{"formula": "AlLaSi2", "sg": "P-3m1, No. 164", "case": "(11-20) slab, t_film = 4.2 Å", "xc": "BEEF-vdW", "computed band gap [eV]": 0.00}
{"formula": "TaCr2MnO8", "case": "(010) thin film, thickness t ≈ 10 Å (ordered-cell indices), S substitution at the outermost O sites", "xc": "r2SCAN", "computed band gap [eV]": 0.00}